DFT results

When Ge at the Ga position (GeGa) (site 1 of 2) in monoclinic Ga4CaO7 [C2/c] (1/8 substitution) is calculated with GGA-PBEsol, the substitution energy is 2.02 eV.
When Hf at the Zr position (HfZr) in hexagonal SnCu2Zr [P63/mmc] (1/8 substitution) is calculated with HSE06, the substitution energy is 0.37 eV.